First-principles data

a bilayer of α-In2Se3-type In2S3 (fourfold side up) on α-In2Se3-type In2S3 (fourfold side down) sliding from AbBcA BaCcB to AbBcA CbAaC stacking, at -4% biaxial strain, sites lettered from the bottom, anions in capitals
functional: rev-vdW-DF2
remark: not checked against measurements; a layer's own planes slip at some shifts, so it may keep its form only by symmetry; this method probably binds layers somewhat too strongly
binding energy between the layers: 16.89 meV Å⁻²

a bilayer of GaSe-type GaInSe2 (Se-In-Ga-Se from the bottom) on ZrSe2 sliding from AbC AbbA to AbC BccB stacking, sites lettered from the bottom, anions in capitals, strained to a common lattice
functional: rev-vdW-DF2
remark: not checked against measurements; sensitive to the choice of valence shells
interlayer binding energy (in AbC AbbA stacking): 18.18 meV/Å²
ΔE_slide out of AbC AbbA stacking: 24.35 meV per unit cell
sliding barrier normalized by interface area, starting from AbC AbbA stacking: 1.913 meV Å⁻²
ΔE_slide out of AbC BccB stacking: 6.84 meV per unit cell
peak interlayer shear stress (out of AbC AbbA stacking): 376 MPa

single-layer BN stacked on polar single-layer CuInP₂Se₆, √7×√7 on 1×1 cells, rotated by 19°, the polar layer strained to fit, the polar layer's dipole towards BN, which lies on its side with the Cu
functional: optB86b-vdW
remark: not checked against measurements; sensitive to the choice of valence shells
binding energy between the layers: 19.20 meV Å⁻²
d_int (distance between the layers' facing atomic planes): 3.430 angstrom

WSi₂N₄ homobilayer, layers parallel, sliding from AbBcBbA BcCaCcB into AbBcBbA CaAbAaC stacking, at +2% biaxial strain, sites lettered from the bottom, anions in capitals
functional: DFT-LDA
remark: not checked against measurements; the LDA lacks long-range dispersion
binding energy between the layers: 10.22 meV Å⁻²

bilayer of GaSe-type Ga2SeTe (Se-Ga-Ga-Te from the bottom) on ZrSe2 sliding from AbC AbbA to AbC BccB stacking, sites lettered from the bottom, anions in capitals, strained to a common lattice
functional: DFT-LDA
remark: not checked against measurements; rough, as the gap is nearly or fully closed; the LDA lacks long-range dispersion
interlayer binding energy (in AbC AbbA stacking): 12.44 meV/Å²

AbA BcB CbC BcB CbC-stacked 5-layer MoS₂, sites lettered from the bottom, anions in capitals
functional: optB86b-vdW
remark: not checked against measurements; this method probably binds layers somewhat too strongly
binding energy per interface between layers: 25.31 meV Å⁻²

4-layer WS₂ slab with stacking order AbA-CaC-AbA-BcB, sites lettered from the bottom, anions in capitals
functional: optB86b-vdW
remark: not checked against measurements; this method probably binds layers somewhat too strongly
binding energy per interface between layers: 25.05 meV Å⁻²

stack of MoS2, MoS2 and WS2 (bottom to top) in AbA BaB CbC stacking, sites lettered from the bottom, anions in capitals, strained to a common lattice
functional: optB86b-vdW
remark: not checked against measurements; this method probably binds layers somewhat too strongly
binding energy per interface between layers: 25.24 meV Å⁻²